Computed values

In1 Li2 O4 Y1 [No. 119] | DFT (PBE) | frequency of the lowest Γ-point optical mode (negative values denote imaginary frequencies): 48.21 1/cm